Simulation summary

Crystal, Symmetry, Case, Functional, Result
As2 Ge1 Ni3 Sc3, P-62m, -, DFT-r2SCAN, volume 15.1 Å³ per atom
K3NaPt2As4 (potassium sodium platinum arsenide), Pmmn, -, r²SCAN+rVV10, density 5.38 g/cm³; energy above competing phases 13 meV/atom; cohesive energy 3.43 eV/atom
NaMn2O4, Pm, -, r²SCAN+U, volume 10.0 Å³ per atom
MnCoP, F-43m, "double counting: fixed, kelvin: 600", "PBEsol+DMFT at 600 K with a fixed double counting, paramagnetic", paramagnet's gap by DMFT 0.0 eV; paramagnet's largest lasting local moment along one axis by DMFT 3.0 μB; largest instantaneous local moment along one axis by DMFT 3.33 μB
Cs2AgMgF6 (cesium silver magnesium fluoride), P4/mmm, -, DFT-r2SCAN, largest atomic moment 0.30 μB; magnetisation 0.00 T; lead of parallel spins over the best other order -19 meV per magnetic atom
Na2LiBiF6, Pmn21, -, r²SCAN+rVV10, net moment 0.00 μB per atom
K2 Ni1 O4, Immm, -, r²SCAN+U, volume 18.2 Å³ per atom
ordered Na0.125Li0.875, Fm-3m, -, DFT-r2SCAN, volume 23.1 Å³ per atom
Sc6BeZnN2 (scandium beryllium zinc nitride), Fm-3m, -, DFT-r2SCAN, energy of formation -0.99 eV per atom
Cr2OsO6 (chromium osmium oxide), P42/mnm, -, r²SCAN+rVV10, density 7.24 g/cm³; cohesive energy 5.59 eV/atom; states at Fermi level 0.438 per eV per atom
antimony(V) chloride, P63/mmc, -, r²SCAN+D4, net moment 0.00 μB per atom
LiFeScS3 (lithium iron scandium sulfide), P6322, -, r²SCAN+rVV10, largest altermagnetic splitting 0.62 eV; lead of the best altermagnetic order over the best other 24.8 meV per magnetic atom